Simulation summary

r2SCAN run on Cd3Zn2S2Se3 (No. 8), point defect As_Se (next to 1 Cd and 3 Zn), 1 in 9 (remark: doubtful: the moment doesn't fit the electron count, so bands are partly filled on this k-mesh) finished: total spin moment m_s of the cell = 0.556 Bohr magnetons, maximum local spin moment = 0.117 Bohr magnetons
PBEsol run on In3AlPSb3 (No. 25), neutral point defect P_i, 32-atom cell (remark: doubtful) finished: total spin moment m_s of the cell = 0.333 Bohr magnetons, maximum local spin moment = 0.067 Bohr magnetons
TM run on rhombohedral LaAlO3 (R-3c), Hg substituting for Al, 1 in 14 finished: total spin moment m_s of the cell = 0.999 Bohr magnetons, maximum local spin moment = 0.220 Bohr magnetons
r2SCAN run on trirutile-type NiTa2O6, point defect Ag_Ni, 1 in 4 (remark: doubtful: the moment doesn't fit the electron count, so bands are partly filled on this k-mesh) finished: total spin moment m_s of the cell = 6.333 Bohr magnetons, maximum local spin moment = 1.698 Bohr magnetons
r2SCAN+D3(BJ)-ATM run on Sn2GeSiO8 (No. 44), neutral point defect F_i, 36-atom cell finished: total spin moment m_s of the cell = 1 Bohr magnetons, maximum local spin moment = 0.552 Bohr magnetons
r2SCAN run on Ca2NiTe4O10Cl2 (No. 2), point defect Sb_Te (4-fold site), 1 in 8 (remark: doubtful: the cell isn't fully relaxed) finished: total spin moment m_s of the cell = 3 Bohr magnetons, maximum local spin moment = 1.625 Bohr magnetons
AK13 run on graphite (C) (No. 194), point defect Co_C (site 1 of 2), 3.57% Co finished: total spin moment m_s of the cell = 1 Bohr magnetons, maximum local spin moment = 1.001 Bohr magnetons
HISS run on Ba2MgRuO6 (No. 225), point defect Os_Ru, 1 in 4 (remark: not the ground state) finished: total spin moment m_s of the cell = 8 Bohr magnetons, maximum local spin moment = 1.778 Bohr magnetons
r2SCAN+rVV10 run on ReGe5N6O3 (P1), far pair finished: total spin moment m_s of the cell = 2 Bohr magnetons, maximum local spin moment = 0.440 Bohr magnetons
PBEsol run on ZnAl2O4 spinel (No. 227), point defect Pt_Zn, 1 in 4 finished: total spin moment m_s of the cell = 2 Bohr magnetons
rMS-RPBEl run on chalcopyrite-type ZnSnSb2, point defect Mn_Sn, 25% Mn (remark: doubtful: the moment doesn't fit the electron count, so bands are partly filled on this k-mesh) finished: total spin moment m_s of the cell = 3.658 Bohr magnetons, maximum local spin moment = 4.006 Bohr magnetons
PBEsol run on Ba2La2CoTe2O12 (No. 148), neutral point defect V_O (next to 1 Te), 38-atom cell finished: total spin moment m_s of the cell = 6 Bohr magnetons, maximum local spin moment = 2.469 Bohr magnetons